Calculated properties

Within PBEsol, Rh₂AsSb (P2₁/c, No. 14) is found to have a near-Fermi-level density of states (DOS, window half-width ≈ 0.4 eV) of 0.471 states/eV per atom.